Simulation summary

Formula	Symmetry	System	Functional	Remark	Result
α-Al2O3	R-3c, no. 167	H interstitial defect adjacent to a substitutional Ca impurity at the Al site (H_i–Ca_Al), charge +2, spin 1, about C1 symmetry, nucleus: Al with 6 O at 1.80 to 2.12 Å, 5.85 Å from the atom with the most spin	PBEsol on HSE06 geometries	the sign means little, as η is near 1	quadrupole coupling eQVzz/h of ²⁷Al -6.33 MHz
first transition state in the aqueous cleavage of the Ge-Ge bond of GeH(OH)2-GeH3 (a cluster model of germanium) by F⁻ with NH4⁺	-	3 further explicit waters, etchant at 1 mol/L, its parts already together, direct path with no adduct; at this point: Ge-F forms and Ge-Ge breaks	B3LYP-D4/C-PCM	-	Ge-Ge distance (bond to the leaving group) 3.374 Å; magnitude of the imaginary frequency 75 cm-1; Ge-F distance (forming bond) 1.803 Å; angle between the forming bond and the bond to the leaving group 170 degrees